crystal	space group	system	theory	min. optical phonon freq. at Γ (imag. as negative) [cm⁻¹]
tetragonal LaMn2SiGeC	No. 99	-	PET-OMat-S (machine-learned potential)	150.3
monoclinic C2H4O2SSe	No. 7	at a pressure of 1.5 GPa	PET-OMat-S+D3(BJ) (machine-learned potential)	72.02
orthorhombic Na2HfF6 (sodium hexafluorohafnate(IV))	No. 71	-	r2SCAN	36.49
orthorhombic LuWO4	No. 65	-	PBEsol	52.34
monoclinic HfZr2Pd4As4	No. 6	-	PET-MAD-S 1.6 (machine-learned potential)	64.84
C14H24N2NiO15P4	C2/c	-	r²SCAN+rVV10	47.08
PdIn2Br4Cl2	I4/mmm	-	PET-OMAD-S (machine-learned potential)	-38.24
monoclinic C6N6O3	No. 14	at a pressure of 4 GPa	r²SCAN+D3(BJ)	25.98
NiAlPb	F-43m	-	PBEsol	174.2
tetragonal KNaAl2Ge2	No. 99	-	PET-OMAD-S (machine-learned potential)	86.54
rhombohedral V2Cr3Ru	No. 166	-	MACE-MPA-0 (machine-learned potential)	65.16
Ni2W2Si3Ge	P4mm	-	MACE-MPA-0 (machine-learned potential)	51.96